DFT results

With HSE06 hybrid DFT, we obtain for Na2RuH2F8 [C2/m, no. 12] a computed min. direct gap of 2.57 eV.

With r²SCAN+rVV10, we obtain for Fr2KSbBr6 [Fm-3m] a computed min. direct gap of 3.14 eV, a computed band gap with SOC of 3.02 eV and a computed minimum direct band gap with spin-orbit coupling of 3.02 eV.